DFT results

Crystal; System; Functional; Remark; Mean initial-state B 1s binding energy shift of 11 atoms at 2.6 Å from the defect centre, relative to the pristine crystal [eV]
c-BN; point defect Fe_B, net charge +1 e; r²SCAN; such values missed their lab check, which had only other elements; 0.73